Calculations on SiCl₃* → SiCl₂* + Cl* on Si-terminated HfSi(210) (b < c < a) with rev-vdW-DF2 yield a d(Si–Cl) at the transition state for the bond being cleaved of 2.87 Å, a modulus of the imaginary harmonic frequency of the transition structure on a rigid slab of 86 cm^-1, a q_ads(TS), net Bader charge of -0.94 e and a zero-point energy correction to the forward activation energy of -0.01 eV. With rev-vdW-DF2, we obtain for SiH₃Cl(ads) → SiH₃(ads) + Cl(ads) on Mo₃Si(110) (Si termination, O precoverage 17.0 nm⁻²) (slab cell with a surface area of 1.35 nm²) (remark: the layer has a lower arrangement that the search missed; the barrier may be too high, as the path starts above the reactants' lowest state; the surface itself rearranges; counts from the reactant's rearranged layer; the top may be too high, as its layer is in a higher form than the reactant's; the search may have missed a lower arrangement of the layer; may include a further rebuilding of the surface) a d(Si–Cl) at the transition state for the bond being cleaved of 2.42 Å, a modulus of the imaginary harmonic frequency of the transition structure on a rigid slab of 151 cm^-1, a q_ads(TS), net Bader charge of -0.08 e and a zero-point energy correction to the forward activation energy of 0.00 eV. Calculations on Si₂Cl₆* → SiCl₂SiCl₃* + Cl* on the Ni-terminated (100) surface of δ-Ni₂Si (b < a < c setting) with 1.9 CH₂CHCH₂/nm² preadsorbed (slab cell with a surface area of 1.05 nm²) with rev-vdW-DF2 (remark: the saddle is mainly another motion than the bond's breaking) yield a d(Si–Cl) at the transition state for the bond being cleaved of 2.10 Å, a modulus of the imaginary harmonic frequency of the transition structure on a rigid slab of 115 cm^-1, a q_ads(TS), net Bader charge of -0.17 e and a zero-point energy correction to the forward activation energy of -0.01 eV.